Computed values

filled skutterudite ThRu₄P₁₂, (2 1 1) surface, outermost layer P, subsurface ThRu (out of ThRu₂) and P and, on the other side, outermost layer Ru (out of ThRu₂), subsurface P
functional: DFT-r2SCAN
average surface formation energy: 1.82 J/m²
mean tensile surface stress averaged over in-plane directions: 0.2 N/m

MoBe₁₂ (I4/mmm, #139), (1 1 0) surface, outermost layer 2 Be, subsurface 2 Be and 2 Be and, on the other side, outermost layer 2 Be, subsurface 2 Be and MoBe₂
functional: DFT-r2SCAN
average surface formation energy: 2.50 J/m²
mean tensile surface stress averaged over in-plane directions: 2.2 N/m

NbFe₄Ru (F4̄3m, #216), (1 0 0) surface, outermost layer 2 Fe, subsurface Nb and, on the other side, outermost layer Ru, subsurface 2 Fe
functional: DFT-r2SCAN
average surface formation energy: 2.65 J/m²
mean tensile surface stress averaged over in-plane directions: 1.8 N/m

Ba₂MnScS₅ (Cmc2₁, #36), (0 0 1) surface, outermost layer Ba, subsurface S and, on the other side, outermost layer S, subsurface Ba
functional: r²SCAN+rVV10
average surface formation energy: 0.80 J/m²
mean tensile surface stress averaged over in-plane directions: 0.6 N/m

HfTiCu₂Si₄ (P4mm, #99), (1 1 2) surface, outermost layer Si, subsurface TiCu₂ and, on the other side, outermost layer Si, subsurface HfSi₂
functional: DFT-r2SCAN
average surface formation energy: 1.80 J/m²
mean tensile surface stress averaged over in-plane directions: 2.1 N/m

Ba₃CaPdO₆ (R3̄c, #167), (101̄1) surface, outermost layer O, subsurface BaCa and, on the other side, outermost layer Ba, subsurface O
functional: DFT-r2SCAN
average surface formation energy: 1.13 J/m²
energy of occupied surface states above the valence band maximum: 0.44 eV
energy of the lowest unoccupied surface state below the CBM: 0.92 eV
mean tensile surface stress averaged over in-plane directions: 0.5 N/m

HoAl3(BO3)4 (R32), (11-23) surface, ending in O (out of Al2BO) over half a plane of B, Ho, half a plane of O, O, O (out of 3 O), AlBO (out of Al2BO), 2 O, half a plane of O and Al and, on the other side, ending in half a plane of O over Al (out of Al2BO), B, 2 O (out of 3 O), half a plane of O, O, half a plane of B, Al, 2 O, 2 O, Al2B (out of Al2BO) and B
functional: DFT-r2SCAN
average surface formation energy: 1.25 J/m²
energy of occupied surface states above the valence band maximum: 1.00 eV
energy of the lowest unoccupied surface state below the CBM: 0.63 eV
mean tensile surface stress averaged over in-plane directions: 1.5 N/m

E-Mg₃Cr₂Al₁₈, (1 1 1) surface, outermost layer Mg, subsurface 3 Al and, on the other side, outermost layer 3 Al, subsurface 3 Al and 6 Al
functional: DFT-r2SCAN
average surface formation energy: 1.02 J/m²
mean tensile surface stress averaged over in-plane directions: 2.2 N/m

Nd₂Zn₆Ge₃ (P6̄2m, #189), (112̄1) surface, outermost layer Zn, subsurface Ge and, on the other side, outermost layer 4 Zn, subsurface Zn
functional: DFT-r2SCAN
average surface formation energy: 1.00 J/m²
mean tensile surface stress averaged over in-plane directions: 1.0 N/m

MnPt (P4/mmm), (001) surface, ending in Mn over Pt and, on the other side, ending in Pt over Mn
functional: DFT-r2SCAN
average surface formation energy: 2.28 J/m²
mean tensile surface stress averaged over in-plane directions: 1.8 N/m

SrZrGe₂O₇ (C2, #5), (1 3 0) surface, outermost layer O, subsurface O and O and, on the other side, outermost layer O, subsurface O and GeO
functional: DFT-r2SCAN
average surface formation energy: 1.24 J/m²
mean tensile surface stress averaged over in-plane directions: 1.1 N/m

CuInSnSe4 (I-4), (001) surface, ending in Sn over 2 Se and, on the other side, ending in 2 Se over CuIn
functional: r²SCAN+rVV10
average surface formation energy: 0.62 J/m²
mean tensile surface stress averaged over in-plane directions: 1.1 N/m

Mn2InCr3Se8 (R-3m), (01-15) surface, ending in Mn over 2 Se and, on the other side, ending in Se over Se, Mn, InCr2 and Se
functional: DFT-r2SCAN
average surface formation energy: 0.57 J/m²
mean tensile surface stress averaged over in-plane directions: 0.8 N/m

Ni3AuSi6 (R-3m), (10-11) surface, ending in Si over Si, Ni and Au and, on the other side, ending in Si over Ni and Si
functional: DFT-r2SCAN
average surface formation energy: 1.61 J/m²
mean tensile surface stress averaged over in-plane directions: 1.4 N/m

Ba₂LaCu₂CoO₇ (Pmmm, #47), (0 1 0) surface, outermost layer Ba₂LaO₃, subsurface Cu₂CoO₄ and, on the other side, outermost layer Cu₂CoO₄, subsurface Ba₂LaO₃
functional: DFT-r2SCAN
average surface formation energy: 0.97 J/m²
mean tensile surface stress averaged over in-plane directions: 2.1 N/m

Ba₃Ti₄O₉ (C2, #5), (1 0 0) surface, outermost layer BaO, subsurface O and, on the other side, outermost layer O, subsurface Ba
functional: r²SCAN+U
remark: The ionisation energy lies outside the usual range, so it may be wrong
average surface formation energy: 0.77 J/m²
energy of occupied surface states above the valence band maximum: 0.21 eV
mean tensile surface stress averaged over in-plane directions: 1.3 N/m

Y3Ge7 (Cmmm), (001) surface, ending in Ge (out of 5 Ge) over Y3Ge2 and, on the other side, ending in 4 Ge (out of 5 Ge) over Y3Ge2
functional: DFT-r2SCAN
average surface formation energy: 1.02 J/m²
mean tensile surface stress averaged over in-plane directions: 0.7 N/m

Sr₃EuRhO₆ (R3̄c, #167), (022̄1) surface, outermost layer O, subsurface O, SrEuO (out of SrEuO₂) and O and, on the other side, outermost layer O (out of SrEuO₂), subsurface Sr₂Rh, O, O and SrEuO₂
functional: DFT-r2SCAN
average surface formation energy: 1.38 J/m²
mean tensile surface stress averaged over in-plane directions: 0.4 N/m

SrAu₂Si₂ (I4/mmm, #139), (0 0 1) surface, outermost layer Sr, subsurface Si and, on the other side, outermost layer Si, subsurface 2 Au
functional: DFT-r2SCAN
average surface formation energy: 1.28 J/m²
mean tensile surface stress averaged over in-plane directions: -0.4 N/m

Sc₂MgO (R3̄m, #166), (101̄1) surface, outermost layer Mg, subsurface Sc and, on the other side, outermost layer Sc, subsurface O
functional: DFT-r2SCAN
average surface formation energy: 1.28 J/m²
mean tensile surface stress averaged over in-plane directions: 1.0 N/m

Ti₃CrC₂As₂ (P3m1, #156), (101̄2) surface, outermost layer TiAs, subsurface a half layer of C, TiAs and Ti and, on the other side, outermost layer a half layer of C, subsurface Cr
functional: DFT-r2SCAN
average surface formation energy: 1.67 J/m²
mean tensile surface stress averaged over in-plane directions: 2.0 N/m

BeCdSn₂As₄ (I4̄, #82), (1 2 1) surface, outermost layer a half layer of As, subsurface Sn
functional: r²SCAN+rVV10
average surface formation energy: 0.82 J/m²
mean tensile surface stress averaged over in-plane directions: 1.1 N/m

cubic Laves phase TmAl₂, (1 1 1) surface, outermost layer 3 Al, subsurface Tm and, on the other side, outermost layer Tm, subsurface Al
functional: DFT-r2SCAN
average surface formation energy: 1.43 J/m²
mean tensile surface stress averaged over in-plane directions: 1.4 N/m

W (Pm-3n), (110) surface, ending in W over W
functional: DFT-r2SCAN
average surface formation energy: 3.79 J/m²
mean tensile surface stress averaged over in-plane directions: 3.5 N/m
experimental value: W (Im-3m): mean surface energy 2.9 J/m² (crystal-vapour)

Sc3Cu4Ge4 (Immm), (001) surface, ending in Sc over 2 Cu and, on the other side, ending in ScGe2 over Sc
functional: DFT-r2SCAN
average surface formation energy: 1.65 J/m²
mean tensile surface stress averaged over in-plane directions: 1.6 N/m

ScAgInSn (Pmmm, #47), (0 1 0) surface, outermost layer AgSn, subsurface ScIn and, on the other side, outermost layer ScIn, subsurface AgSn
functional: DFT-r2SCAN
average surface formation energy: 0.97 J/m²
mean tensile surface stress averaged over in-plane directions: 1.7 N/m

CuAu-ordered GaAlN2 (P-4m2), (100) surface, ending in AlN over GaN and, on the other side, ending in GaN over AlN
functional: DFT-r2SCAN
average surface formation energy: 2.28 J/m²
energy of occupied surface states above the valence band maximum: 0.34 eV
energy of the lowest unoccupied surface state below the CBM: 0.30 eV
mean tensile surface stress averaged over in-plane directions: -0.8 N/m

Fe₄AlSi₃ (P4/mmm, #123), (0 0 1) surface, outermost layer 2 Fe, subsurface 2 Si and, on the other side, outermost layer AlSi, subsurface 2 Fe
functional: DFT-r2SCAN
average surface formation energy: 3.46 J/m²
mean tensile surface stress averaged over in-plane directions: 3.3 N/m

Sr₂AuAl₇ (P4mm, #99), (1 1 2) surface, outermost layer AuAl, subsurface Sr₂Al₄ and, on the other side, outermost layer 2 Al, subsurface Sr₂Al₄
functional: DFT-r2SCAN
average surface formation energy: 0.94 J/m²
mean tensile surface stress averaged over in-plane directions: 1.0 N/m

ZrCo₃B₂ (R3̄m, #166), (011̄2) surface, outermost layer 2 Co, subsurface ZrCoB₂ and, on the other side, outermost layer Zr, subsurface CoB₂
functional: DFT-r2SCAN
average surface formation energy: 3.10 J/m²
mean tensile surface stress averaged over in-plane directions: 2.8 N/m

6H-perovskite Ba₃LaIr₂O₉, (0 2 1) surface, outermost layer Ba, subsurface BaO₆ and, on the other side, outermost layer BaO, subsurface La
functional: DFT-r2SCAN
average surface formation energy: 1.01 J/m²
mean tensile surface stress averaged over in-plane directions: 0.8 N/m

CdZnSe2 (P3m1), (10-10) surface, ending in CdSe over ZnSe and, on the other side, ending in ZnSe over CdSe
functional: r²SCAN+rVV10
average surface formation energy: 0.41 J/m²
mean tensile surface stress averaged over in-plane directions: 0.3 N/m